1. cubic V₄N in Pm3̄m, #221: MS-PBEl calculated bandgap 0.00 eV
2. monoclinic TlInF₃ in C2/m, #12: DFT (LDA) calculated bandgap 1.83 eV
3. cubic TiRuRhAl in F4̄3m, #216: hybrid DFT (HSE06) calculated bandgap 0.47 eV
4. triclinic Na₃LiWO₅ in P1̄, #2, (010) face, 11.4 Å film: hybrid DFT (HSE06) calculated bandgap 4.25 eV
5. monoclinic Ag₂CdSiS₃Te in Cm, #8, (010) face, 7.9 Å film: DFT (r2SCAN) calculated bandgap 1.99 eV
6. monoclinic Nb₂Pt₂S₆TeSe in Cm, #8: BEEF-vdW calculated bandgap 0.00 eV
7. Ni₂Si, (100) surface slab, about 8 Å thick, with Pt for the outermost Ni: SCAN+rVV10 calculated bandgap 0.00 eV
8. monoclinic Cu₂ZnSnS₄ in C2, #5: hybrid DFT (HSE06) calculated bandgap 1.48 eV
9. orthorhombic Cr₄N in Fdd2, #43, (010) face, 6.9 Å film: hybrid DFT (HSE06) calculated bandgap 0.00 eV
10. monoclinic Ta₂MoWSi₂C₆ in Cm, #8: hybrid DFT (HSE06) calculated bandgap 0.00 eV
11. Ag₂In, (101) surface slab, about 8 Å thick ({610} on the underlying cubic axes): HISS calculated bandgap 0.00 eV
12. Ti2Te5Se in Pm: HSE06+D3(BJ) calculated bandgap 0.00 eV
13. monoclinic AuTlBr₄ in C2/m, #12, two-dimensional crystal, 1 layer: hybrid DFT (HSE06) calculated bandgap 1.81 eV
14. tetragonal Mg₃BN₃ in P4/mmm, #123, (110) face, 6.5 Å film: DFT (LDA) calculated bandgap 0.62 eV
15. CaIn2Bi2 in P63/mmc, (0001) surface, 9.2 Å film: DFT (r2SCAN) calculated bandgap 0.00 eV
16. tetragonal VRhNiZn in P4mm, #99, (110) face, 3.8 Å film: hybrid DFT (HSE06) calculated bandgap 0.00 eV